DFT results

formula; space group; functional; refractive index n (λ → ∞); high-frequency relative permittivity; index of refraction n for 589 nm light; optical birefringence (λ → ∞); birefringence value (Δn) at λ = 589 nm; Abbe number
As1 Cl6 Mn1 Rb1; P312; r2SCAN+U+rVV10 shifted to the HSE06 gap; 1.87; 3.51; 1.94; 0.033; 0.042; 19